[r²SCAN on HSE06 geometries] alpha-alumina in #167, fluorine atom occupying an oxygen lattice site complexed with a zinc atom occupying an aluminum lattice site (F_O–Zn_Al), charge +1, spin 1/2, about C1 symmetry, nucleus: O with 3 Al at 1.91 to 2.00 Å, with the most spin (remark: in a test radical the isotropic part was over 25% off the all-electron value): isotropic ¹⁷O hyperfine constant A_iso = -74.4 MHz, anisotropic ¹⁷O hyperfine coupling constant b (A∥ = a + 2b) = -88.9 MHz
[r2SCAN] rutile SnO2 in P42/mnm, C on O's site, net spin 1 μB at charge +3 and 0 μB at charge +2 (remark: it has rearranged away from the named sites; the same atoms are lower as another defect; this method missed its lab check): (3+/2+) triple donor level above the valence band = 1.20 eV, (3+/2+) triple donor level below the conduction band = 0.58 eV